DFT results

second transition state in the aqueous cleavage of the Si-F bond of Si(OH)3-F by water (helped by HF), 3 further explicit waters, etchant at 1 mol/L, associative path; at this point: Si-F breaks and H transfer by B3LYP-D4/C-PCM -> length of the Si–F bond to the leaving group 2.146 Å, absolute value of the imaginary frequency 156 cm^-1
bare RuAl(110), C atom (in CO; bonded to O, and to 2 Ru and Al of the surface) of reacted Mo(CO)6 (split into C5MoO5 (on Al and Ru) and CO (on Al and Ru)), coverage 1.00 per nm² by r2SCAN on r2SCAN+rVV10 geometries (remark: other products may be lower) -> Bader atomic charge q(C) in the electronic ground state 0.53 e, Bader charge on core-ionised C, counting the hole's positive charge -0.12 e, screening electrons gained by the adsorbate with the core hole (Bader count, which overstates charge transfer) 1.11